Computed values

r2SCAN+D4 run on Li₂O (dilithium oxide) (space group P4₂/mnm), (101) surface plane, 10.0 Å film finished: valence band maximum below the vacuum level = 4.17 eV
HSE run on ZnSe (zinc monoselenide) (space group R3m), (112̄0) surface plane, 10.0 Å film finished: valence band maximum below the vacuum level = 6.36 eV; vs observed: ZnSe (phase not stated): ionisation energy 6.82 eV (photothreshold)
r²SCAN run on Cd₂Zn₃STe₄ (space group R3m), (112̄0) surface plane, 8.6 Å film finished: valence band maximum below the vacuum level = 5.64 eV
GGA-PBEsol run on HgZnS₂, (100)-oriented film, about 10 Å thick (on the ordered crystal's own axes), with Se for the outermost S finished: valence band maximum below the vacuum level = 5.65 eV